{"compound": "AlGa2PAs2", "space_group": "I-4m2", "method": "TPSSh", "calculated smallest direct gap [eV]": 2.080}
{"compound": "Tl₂Ga₂Se₃Te", "space_group": "R3m, no. 160", "method": "rVV10", "lowest optical phonon at the zone centre (negative if imaginary) [cm⁻¹]": 17.24}
{"compound": "MgBeZn2Se4", "space_group": "R3m", "method": "HSE06 hybrid DFT", "remark": "without LO-TO splitting", "top optical phonon [cm-1]": 535}
{"compound": "CsGaTe2", "space_group": "C2", "method": "r2SCAN meta-GGA", "lowest optical phonon at the zone centre (negative if imaginary) [cm⁻¹]": 19.27, "mean electronic relative permittivity": 4.167, "long-wavelength refractive index (mean over directions)": 2.041}